Computed values

| crystal | symmetry | case | theory | remark | result |
|---|---|---|---|---|---|
| orthorhombic Ag2BaSiS3Se | Cmm2 | - | MACE-MPA-0+D3(BJ) (machine-learned potential) | - | formation energy from the elements -0.94 eV/atom |
| orthorhombic AlAg2ZnBa4 | Pmm2 | ordering with Pmm2 symmetry, 50% of pairs unlike | r²SCAN | - | volume per atom 36.3 Å³ per atom |
| orthorhombic Fe5Mn | Amm2 | - | PET-OMat-S (machine-learned potential) | - | arithmetic mean of the Voigt and Reuss shear moduli 134.8 GPa; E_Hill 334.0 GPa; Voigt-Reuss-Hill Poisson ratio ν_VRH 0.239; speed of sound (longitudinal, polycrystalline) 6.579 km s⁻¹; transverse acoustic velocity vT in polycrystalline form 3.854 km s⁻¹; θD^el 586.8 K |
| rhombohedral As2Ge3S3Te3 | R3m | - | r²SCAN+rVV10 | - | volume per atom 23.8 Å³ per atom |
| BaAg2GeSe3S | Cm | +1.5% biaxial strain in the (010) plane, other dimensions held | r²SCAN | - | computed direct gap Eg,dir 1.082 eV |
| C3NH5Cl | - | nanosheet | HSE | doubtful: two programs disagree under PBEsol | me* 5.62 m_e |
| cubic Pt7Sb | Fm-3m | - | r²SCAN | - | lattice parameter along the a axis 7.990 Å; density ρ 19.37 g/cc; mean nearest-neighbour distance 2.825 Å |
| tetragonal Co3PtFe2Re4 | P4mm | - | r²SCAN-L | - | net spin moment 0.87 Bohr magnetons per atom |